DFT results

Q: What does r2SCAN+rVV10 give for Ta4BTe4 [Pbam]?
A: The principal component of the electric field gradient at the boron site is 0.92 ×10²¹ V/m², the ηQ(B) is 0.15, the B quadrupolar coupling magnitude is 0.904 MHz and the highest NQR transition frequency for B is 0.454 MHz.

Q: What does r2SCAN meta-GGA give for Ba2Pt3ZnGa4 [P-4m2]?
A: The principal component of the electric field gradient at the barium site is 2.26 ×10²¹ V/m², the ηQ(Ba) is 0.10, the Ba quadrupolar coupling magnitude is 12.9 MHz, the highest NQR transition frequency for Ba is 6.46 MHz, the principal component of the electric field gradient at the zinc site is 0.52 ×10²¹ V/m² and the ηQ(Zn) is 0.00.